Computed values

Within r²SCAN, Zr2PdSi2 (space group C2/m) is found to have an interband ε2 (3 eV) of 13 and an interband ε2 (5 eV) of 10.
PdPtB (space group P2/m) was studied in r²SCAN, where its nearest neighbours (Pt–B) equals 2.11 Å and its nearest neighbours (Pd–B) equals 2.14 Å.
Within r2SCAN+U+rVV10, CsKCoCl4 (space group P2_1/m) is found to have a mean Bader basin volume (Cs) of 37.9 Å³, a mean Bader basin volume (K) of 21.1 Å³, a mean Bader basin volume (Co) of 12.4 Å³ and a mean Bader basin volume (Cl) of 33.6 Å³.
Within r²SCAN, NbNi6Zn (space group P4/mmm) is found to have an energy of formation of -0.2 eV per atom.
Within r2SCAN+U, Cs2UI5Cl (space group I4mm) is found to have a mean Bader basin volume (Cs) of 44.0 Å³, a mean Bader basin volume (U) of 21.1 Å³, a mean Bader basin volume (I) of 54.2 Å³ and a mean Bader basin volume (Cl) of 39.7 Å³.
Within r²SCAN, Y2CrS4 (space group Pca2_1) is found to have an energy above hull of 28 meV/atom, a cohesive energy of 5.31 eV/atom and a density of 3.98 g/cm³. In experiments on Y2CrS4 (orthorhombic), the density is 4.03 g/cm³ (X-ray density).
Within r2SCAN+rVV10, C11H7Co2N3O7 (space group P-1) is found to have a bulk modulus of 42 GPa.
NaTmP2O7 (space group C2) was studied in r²SCAN, where its electron mass (at 16° from a) equals 0.48 m_e, its electron mass (along b) equals 0.50 m_e and its electron mass (at 16° from the normal to the ab plane) equals 0.53 m_e.
C20H22N4O6S2 (space group P-1) was studied in HSE, where its computed band gap equals 3.1 eV.
Sr2YNbO6 (strontium yttrium niobate) (space group C2/m) was studied in r2SCAN+SOC, where its valence spin splitting equals 0.00 meV, its valence spin splitting coefficient α equals 0.00 eV Å, its conduction spin splitting equals 0.00 meV and its conduction spin splitting coefficient α equals 0.00 eV Å.
Within r²SCAN, Zr4CoN2 (space group Cmcm) is found to have a bulk modulus of 178 GPa.
Within r²SCAN, RhPt3Si4 (space group Pm) is found to have an energy of formation of -0.8 eV per atom.